Simulation summary

formula	space group	system	theory	remark	result
Al2(CN2)3	R-3c	Al vacancy	r2SCAN with HSE06 band edges	-	zero-phonon energy for electron capture at a centre of charge -2 1.62 eV; relaxation energy E_rel (electron capture, initial charge -2) 0.77 eV; mean phonon energy ħω for electron capture at q = -2 83 meV; lower-bound estimate of the Huang–Rhys parameter S for electron trapping in charge state -2 9.3; classical nonradiative multiphonon (NMP) barrier for electron capture in charge state -2 0.24 eV; emission maximum assuming radiative electron capture by a center of charge -2 0.85 eV
Cs2ZrF6	P-3m1	Sr_{Cs}	r2SCAN with HSE06 band edges	further charges may be stable	ZPL (h⁺ capture at q = 0) 7.12 eV; Franck–Condon shift for hole capture at charge 0 1.63 eV; average phonon energy ⟨ħω⟩ for hole trapping at a defect of charge 0 48 meV; classical activation energy for non-radiative capture of a hole by the defect with charge 0 4.63 eV; free-to-bound emission peak (radiative hole capture, initial q = 0) 5.49 eV; emission bandwidth at room temperature for hole capture by a center of charge 0 0.77 eV
PKU-5 (Al4B6O15)	-	N on O's site, site 9b at 0.15 0.12 0.86	r2SCAN with HSE06 band edges	further charges may be stable	zero-phonon energy for electron capture at a centre of charge 0 4.35 eV; relaxation energy E_rel (electron capture, initial charge 0) 1.36 eV; mean phonon energy ħω for electron capture at q = 0 118 meV; lower-bound estimate of the Huang–Rhys parameter S for electron trapping in charge state 0 11.5; classical nonradiative multiphonon (NMP) barrier for electron capture in charge state 0 1.65 eV; emission maximum assuming radiative electron capture by a center of charge 0 2.99 eV
quartz-type BAsO4	P3121	O vacancy, site 6c at 0.13 0.72 0.29	r2SCAN with HSE06 band edges	further charges may be stable	zero-phonon energy for electron capture at a centre of charge +2 4.09 eV; relaxation energy E_rel (electron capture, initial charge +2) 2.47 eV; mean phonon energy ħω for electron capture at q = +2 52 meV; classical nonradiative multiphonon (NMP) barrier for electron capture in charge state +2 0.26 eV; emission maximum assuming radiative electron capture by a center of charge +2 1.62 eV; FWHM at room temperature of the luminescence from electron capture by a centre of charge +2 0.96 eV